Pb7STe6 (space group C2/m), -0.5% equibiaxial strain in (001) | r²SCAN (remark: doubtful) | me*: 0.15 m₀
MgAuB4 (magnesium gold boride) (space group P6/mmm) | WC | DOS near EF (about ±0.2 eV): 0.302 states/eV per atom
Ca4Ir2NiPtN4 (space group Fmmm) | r²SCAN | DOS near EF (about ±0.4 eV): 0.336 states/eV per atom
C4H6Cl10Ge4 (space group P-1) | r2SCAN+D3(BJ) | mean atomic volume: 19.4 Å³/atom